DFT (PBEsol) predicts that intermetallic CaScTiPt2 (I-4m2) has a ΔEf of -0.8 eV per atom.
PET-OMAD-S (machine-learned potential) gives Y2CS (R3m) a ΔEf of -1.3 eV per atom.
r²SCAN-L predicts that FrPtClF5 (Cm) has a ΔEf of -1.7 eV per atom.
DFT-LDA gives InGaPBi (P2221) a ΔEf of 0.0 eV per atom.
DFT-LDA predicts that InBr2Cl (P1) has a ΔEf of -1.3 eV per atom.
vdW-DF2 predicts that intermetallic HfAu5Al4 (P4/mmm) has a ΔEf of -0.3 eV per atom.
r²SCAN+D3(BJ) gives BaIn2Sb (barium indium antimonide) (P4mm) a ΔEf of -0.6 eV per atom.
r²SCAN-L gives intermetallic WRu2Cu (Fm-3m) a ΔEf of 0.1 eV per atom.
r²SCAN+D4 gives ordered HgAs1.25P0.75 (P1) (remark: doubtful: it includes the strain energy of another functional's geometry) a ΔEf of 0.1 eV per atom.
DFT (PBEsol) gives SrGaAlTeSe3 (Aem2) a ΔEf of -1.0 eV per atom.
RPA@r²SCAN gives rhombohedral boron monosulfide a ΔEf of -0.6 eV per atom.
r²SCAN+rVV10 predicts that ordered Cd0.25Zn0.75Se0.5Te0.5 (R3m) has a ΔEf of -0.6 eV per atom.
optB86b-vdW predicts that ZrVSb (zirconium vanadium antimonide) (I4/mmm) has a ΔEf of -0.5 eV per atom.
MACE-MPA-0 (machine-learned potential) predicts that intermetallic TiRh3 (P63/mmc) has a ΔEf of -0.6 eV per atom.
HSE06 hybrid DFT predicts that intermetallic Hf2TiFe6Sn3 (Immm) has a ΔEf of 0.2 eV per atom.
PET-OMAD-S (machine-learned potential) gives Rb2BaMgSb2 (rubidium barium magnesium antimonide) (P-4m2) a ΔEf of -0.6 eV per atom.
MS2 gives Al2SiSe (I-42d) (remark: doubtful: it includes the strain energy of another functional's geometry) a ΔEf of -0.4 eV per atom.
BEEF-vdW predicts that HfZr3CN3 (Pm-3m) has a ΔEf of -1.5 eV per atom.
DFT (PBEsol) gives GaPOTeSe2 (P1) a ΔEf of -0.6 eV per atom.
DFT (PBEsol) predicts that In2SnTe2S3 (P1) has a ΔEf of -0.3 eV per atom.
DFT (PBEsol) gives LuHfZr2N (P4/mmm) a ΔEf of -0.7 eV per atom.
r2SCAN meta-GGA predicts that Ti2NiAl3 (P3m1) has a ΔEf of -0.2 eV per atom.
HSE06 hybrid DFT gives Ba2Ga3Si (barium gallium silicide) (P6/mmm) a ΔEf of -0.5 eV per atom.
PBEsol+D3(BJ) gives MgGeAsP (I212121) a ΔEf of -0.2 eV per atom.
rVV10 predicts that Sc2ZrS4 (scandium zirconium sulfide) (Cmmm) has a ΔEf of -2.0 eV per atom.
HSE06 hybrid DFT gives intermetallic MgScCu3Ag (R3m) a ΔEf of -0.2 eV per atom.
RPA@r²SCAN predicts that intermetallic HfAuGa (F-43m) has a ΔEf of -0.5 eV per atom.
DFT-LDA predicts that AgYSSe (R3m) has a ΔEf of -1.4 eV per atom.
AM05 gives Ca2LuWO6 (calcium lutetium tungsten oxide) (C2/m) a ΔEf of -2.9 eV per atom.
PET-OMAD-S (machine-learned potential) gives MgInAlSe3S (P1) a ΔEf of -0.9 eV per atom.
WC predicts that Ga7P4Sb3 (R3m) (remark: doubtful: it includes the strain energy of another functional's geometry) has a ΔEf of -0.2 eV per atom.
DFT-LDA predicts that NbTa2Ge2Si4 (C222) (remark: doubtful: it includes the strain energy of another functional's geometry) has a ΔEf of -0.5 eV per atom.